Computed values

* yttrium rhodium zinc silicide YRhZnSi in No. 141: DFT (r2SCAN) crystallographic density D$_{x}$ 6.65 g cm⁻³, E$_{compound}$ − E$_{competing}$ phases 19 meV per atom, E$_{coh}$ per atom 4.82 eV/atom, density of states at the Fermi energy 0.50 per eV per atom
* In5Al7O18 in Cm: hybrid DFT (HSE06) volume 11.3 A^3/atom
* β-O$_{2}$Se: r²SCAN+rVV10 crystallographic density D$_{x}$ 4.41 g cm⁻³, E$_{compound}$ − E$_{competing}$ phases -194 meV per atom, E$_{coh}$ per atom 3.55 eV/atom [measured: O2Se (selenolite, P42/mbc): density 4.162 g/cm³]
* Ba3ScInN4 in P4/nmm: DFT (r2SCAN) crystallographic density D$_{x}$ 5.48 g cm⁻³, E$_{compound}$ − E$_{competing}$ phases 233 meV per atom, E$_{coh}$ per atom 4.28 eV/atom, density of states at the Fermi energy 0.48 per eV per atom
* Ca2Y2O5 in Pnma: DFT (r2SCAN) volume 13.9 A^3/atom
* GaO$_{8}$SbTi$_{2}$ in No. 13: r²SCANh total magnetic moment per atom 0.00 Bohr magnetons per atom
* barium strontium oxide Ba$_{4}$SrO$_{5}$ in No. 87: diffusion Monte Carlo on cohesion (with LDA's fixed nodes) DMC cohesive energy 5.16 eV/atom
* CrMn2Co3B3 in Pmma: DFT (r2SCAN) theoretical E$_{g}$ 0.00 eV
* CaCd2Cl6 in P-31m: diffusion Monte Carlo on cohesion (with LDA's fixed nodes) DMC cohesive energy 3.07 eV/atom
* Cu4ZnMn2O8Te in C2/m: r²SCAN+U shear elastic modulus 32 GPa, Young's modulus E 87 GPa
* niobium germanide NbGe$_{2}$ in No. 180, (0001) surface plane: DFT (r2SCAN) work function Φ 4.30 eV
* InGe2As in I-42d, (114) surface: r²SCAN+rVV10 surface energy per unit area 0.77 J/m^2
* In2SnO4 in P21/c: r²SCAN+rVV10 volume 14.5 A^3/atom
* iron palladium nitride Fe$_{12}$Pd$_{4}$N$_{3}$ in No. 123: DFT (r2SCAN) crystallographic density D$_{x}$ 8.49 g cm⁻³, E$_{compound}$ − E$_{competing}$ phases 15 meV per atom, E$_{coh}$ per atom 4.68 eV/atom, density of states at the Fermi energy 0.53 per eV per atom
* Cd4AlPTe4 in P21: r²SCAN+rVV10 heat of formation -0.47 eV/atom
* potassium barium gallium germanide K$_{2}$Ba$_{2}$GaGe$_{2}$ in No. 63: DFT (r2SCAN) volume 42.8 A^3/atom